Simulation summary

[r²SCAN+rVV10] CoC4H2O4·3H2O in P-1, #2: bulk modulus = 36 GPa
[r²SCAN+rVV10] Sc2O2S (scandium oxysulphide) in P63/mmc, #194: bulk modulus = 154 GPa
[r²SCAN+rVV10] Si2Te in Pmmn, #59: bulk modulus = 37 GPa
[r²SCAN+rVV10] InGaAlSb3 in Imm2: bulk modulus = 53 GPa
[GGA-PBEsol] half-Heusler YNiBi in F-43m: bulk modulus = 91 GPa
[r²SCAN+rVV10] CaSnSe2 in P4/mmm, #123: bulk modulus = 55 GPa
[r²SCAN] FeCo2B in Pnma: bulk modulus = 233 GPa
[r²SCAN] Mn2Fe3Al3 in Cm, #8: bulk modulus = 118 GPa